DFT results

1. amorphous InGaZnO4 (cooled at 3 K/ps), O atom (neighbours Zn at 1.88 Å (which has 3 O), In at 2.10 Å (5 O), In at 2.17 Å (4 O); 4.32 Å from the defect) at an O vacancy holding one H (charge 0; as H on metal; the missing O was bonded to 1 In, 1 Ga and 1 Zn; nearest metals Zn at 1.7 Å, In at 2.0 Å, Ga at 2.4 Å, Ga at 3.4 Å and Ga at 3.6 Å): LAK on r2SCAN geometries (remark: not checked against measurements; a learned potential made the glass; this form is never the stable one in HSE06) isotropic ¹⁷O hyperfine coupling -76.0 MHz, principal ¹⁷O hyperfine value (smallest in size) -62.0 MHz, principal ¹⁷O hyperfine value (middle in size) -62.0 MHz, principal ¹⁷O hyperfine value (largest in size) -103 MHz